crystal; system; functional; average QTAIM atomic charge of Lu [e]; average QTAIM atomic charge of Zr [e]; average QTAIM atomic charge of O [e]
Lu-substituted Pbca ZrO₂ (antipolar orthorhombic), Lu/(all cations) = 6.25%, compensating O vacancy site fraction = 1.56%; polar-phase (001) in-plane lattice, ε_∥ = -2%, this phase in its lowest-energy epitaxial orientation, single quasirandom Zr₃₀Lu₂O₆₃ supercell; r²SCAN+rVV10; 2.20; 2.69; -1.35